At the a learned potential level, Ti$_3$Nb$_2$Ge$_3$ (space group P6$_3$/mcm) (pair: Nb Ti) shows an energy cost of the most favorable two-atom site exchange from a machine learning interatomic potential, in cells relaxed by that potential and not by DFT of -0.07 eV and a lowest alternative site-ordering energy with the crystal as zero, by MLIP on cells optimised with the MLIP and not DFT (smallest cells, or any cell when clearly below zero) of -15 meV/atom.
According to DFT (r2SCAN), CaGd$_2$Te$_4$ (space group I$\bar{4}$2d) has a shear modulus G of 22 GPa and a Young's modulus (Y) of 56 GPa.
According to r2SCAN+rVV10, Sr$_2$Ni (space group C2/m) has a V/N of 36.6 Å^3/atom.
According to r2SCAN+DMFT at 600 K with J = 0.6 eV and a fixed double counting, paramagnetic, from the conductivity under 0.5 eV, FeCo$_3$Ge (space group Cmcm) (j: 0.6, double counting: fixed, bands: r2scan, kelvin: 600, wavelength: 5000) has a ħω_p (DMFT, σ(ω) integrated from 0 to 0.5 eV) of 4.19 eV.
According to DFT (r2SCAN), MnCo$_3$Ge$_2$ (space group P$\bar{3}$m1) (treated as non-magnetic) has a mass density of 9.33 g/cm^3, a cohesive energy E$_c$ of 3.98 eV per atom and a N(E$_F$) of 1.20 per eV per atom.
According to DFT (r2SCAN), CsHg$_2$Cl$_5$ (space group P2$_1$/m) has a clamped-ion dielectric permittivity ε(∞) of 3.39.
According to DFT (r2SCAN), TaGa (space group Cmmm) has a V/N of 16.4 Å^3/atom.
According to DFT (r2SCAN), CrB-type CaSi has a bulk modulus K of 57 GPa.
At the r2SCAN+rVV10, from the Fermi surface level, Li4CdIn3 (space group P-4m2) shows a mean plasma frequency of 5.40 eV.
At the the Bethe-Salpeter equation (on r2SCAN's bands) level, NaC$_6$O$_3$N$_3$H$_{15}$Br (space group P31c) shows a BSE binding energy of the lowest singlet exciton of 1.041 eV, a singlet–triplet energy gap ΔE$_{ST}$ of 167.9 meV, a first bright exciton's oscillator strength in its most strongly absorbed polarisation of 0.8 per nm³, a total oscillator strength per unit volume of the lowest-energy bright exciton of 0.55 per nm³, an energy of the first non-dark singlet exciton relative to the lowest singlet of 0.000 meV and an E(first bright exciton) − E(S$_1$) of 0.000 meV.
According to strained cells' stresses (r2SCAN), Sr3ZnON2 (space group P4/mmm) has a longitudinal modulus C$_L$ as entered in AMSET of 137 GPa.
At the hybrid DFT (HSE06) level, AgIn2AsTe2 (space group I-4m2) shows a calculated smallest direct band-gap energy E$_g$,dir of 0.49 eV, a mass density of 5.75 g/cm^3 and an energy above the convex hull of competing phases of 13 meV/atom.
At the DFT (r2SCAN) level, Mg$_3$Fe$_3$(PO$_4$)$_4$ (space group P1) shows a V/N of 12.4 Å^3/atom.
At the DFT (r2SCAN) level, Sc2ZrTe4 (space group C2/m) shows a shear modulus G of 32 GPa and a Young's modulus (Y) of 79 GPa.
According to AMSET without the carriers' screening of phonons (r2SCAN's bands fitted to HSE06's, with spin-orbit coupling), Y$_2$ScN$_3$ (space group P$\bar{3}$m1) has a polar optical phonon (POP) fraction of intrinsic electron scattering at 900 K of 98 %, an n-type power factor anisotropy at 900 K (AMSET, best-axis peak over worst-axis value at the same doping) of 1.1, a maximum n-type power factor along the best axis at 900 K (AMSET) of 22.8 μW/(cm K²), an electrical conductivity σ calculated with AMSET for 10¹⁹ cm⁻³ electron doping at 900 K of 62 S/cm and an AMSET-calculated mobility at 900 K for an electron concentration of 10¹⁹ cm⁻³ of 38 cm²/(V s).
At the phonons alone in r2SCAN, at 300 K level, HfTa$_3$C$_4$ (space group Pm$\bar{3}$m) shows an electron MFP at room temperature from r²SCAN of 4.5 nm.
At the r2SCAN, for the best-conducting or the mean polarisation level, ScPtSn (space group P$\bar{6}$2c) (remark: above a zero of ε1 at 0.73 eV that is too damped to count) shows a lowest plasmon energy (best-conducting or mean polarization) of 11.59 eV.
According to HSE06 with spin-orbit coupling, HgSb$_2$ (space group P$\bar{3}$m1) has an E$_g$ (HSE06+SOC) of 0.00 eV.
In experiments on Cu2HgGeS4 (I-42m), the density is 5.5339 g/cm³ (tetragonal, low-temperature modification, X-ray density). In experiments on Cu2HgGeS4 (high-temperature orthorhombic, Pmn21), the band gap is 1.6 eV. According to hybrid DFT (HSE06), stannite-type Cu$_2$HgGeS$_4$ has a calculated smallest direct band-gap energy E$_g$,dir of 1.18 eV, a mass density of 5.44 g/cm^3 and an energy above the convex hull of competing phases of -21 meV/atom.
Measurements on CsNdCdTe3 (Cmcm) find a density of 5.596 g/cm³ (orthorhombic, X-ray density). According to DFT (r2SCAN), CsNdCdTe3 (space group Cmcm) has a mass density of 5.35 g/cm^3.
At the hybrid DFT (HSE06) level, Mg$_2$ZnBN$_3$ (space group P6$_3$/mmc) shows a calculated E$_{gap}$ of 2.08 eV.
At the r2SCAN+rVV10 level, Na$_5$WO$_4$N (space group Cmc2$_1$) shows a calculated E$_{gap}$ of 3.71 eV.
According to a model fitted to full electron-phonon transport (PBEsol, on bands fitted to HSE06's), calcite-type InBO$_3$ (space group R$\bar{3}$c) (remark: not converged) has a p-type PF_max (averaged over directions, model fitted to full electron-phonon matrix elements) of 8.6 μW/(cm K²).
According to DFT (r2SCAN), the (001) surface of Zr2RuGa3 (space group Pm) has a surface energy σ of 1.54 J/m².